Calculated properties

compound  symmetry  case  theory  remark  result
BaSrSb$_2$O$_4$Cl$_2$  Amm2  -  r2SCAN  -  average distance d$_{avg}$ from Ba to the 4 nearest atoms 2.708 Å
GeTiO$_4$  Pmc2$_1$  -  r2SCAN  -  softest optical mode frequency at q = 0 (negative if unstable) 92.84 cm^-1; average κ$_L$ at room temperature 9.022 W/mK; isotopically pure lattice thermal conductivity κ$_{pure}$ at room temperature, averaged over x, y and z 9.088 W/mK
BaSrBi2O2Se3  Cm  -  HSE12s  -  V/N 26 Å³/atom
ZrNbV$_4$  F-43m  -  r2SCAN  -  D$_{calc}$ 6.833 g/cm3; avg. NN distance r$_{NN}$ 2.698 Å; cell parameter a 7.224 Å; mean bond length between the Zr site and its 16 nearest neighbours 3.028 Å
Ti$_2$VC$_2$Si  P3m1  -  HSE06  -  density of states within about 0.4 eV of the Fermi energy 0.244 states/eV per atom
Ru2AlSi2  P-3m1  -  rMS-RPBEl  -  density of states within about 0.2 eV of the Fermi energy 0.605 states/eV per atom
MgCd$_3$Hg$_2$Se$_6$  P3m1  -  HSE06  -  V/N 29 Å³/atom
YScPtPd  F-43m  -  BLYP  -  density of states within about 0.2 eV of the Fermi energy 0.665 states/eV per atom; average v$_F$ 5.608 10⁵ m/s
FeCo$_5$Ge$_2$  I4/mmm  -  PBEsol+DMFT  -  theoretical energy gap 0.0 eV
Ba$_2$HgO$_3$  R-3m  -  LDA  -  theoretical minimum vertical band gap 2.339 eV
LiYPtSn  F-43m  -  rMS-RPBEl  -  directionally averaged hole effective mass (harmonic mean) 0.248 m₀
Ti2Si  P-62m  -  optB86b-vdW  -  density of states within about 0.2 eV of the Fermi energy 0.602 states/eV per atom
NbTiCN  P-6m2  using the NbMoCN cell parameters  HSE06  -  theoretical energy gap 0.0 eV
LuSc$_2$S$_3$  P-3m1  -  r2SCAN+SOC  -  density of states within about 0.2 eV of the Fermi energy 0.471 states/eV per atom
Zr3Ta6BC2  C2/m  -  HSE06  -  E$_f$ -0.4 eV atom⁻¹
wurtzite CdSe  P6$_3$mc  -1% (10-10) biaxial strain  r2SCAN  without LO-TO splitting  ω$_{max}$(Γ) 187 cm^-1